| crystal | symmetry | case | method | remark | maximum zone-center phonon frequency (no LO-TO splitting) [cm^-1] |
|---|---|---|---|---|---|
| F6 Ga1 In1 Mn1 | P312 | ε_biax = +1.5% in the (0001) plane | PBEsol0 | without LO-TO splitting | 517 |
| Cs1 Ir3 Rb2 S6 | Cm | - | MACE-MPA-0 (machine-learned potential) | without LO-TO splitting | 342 |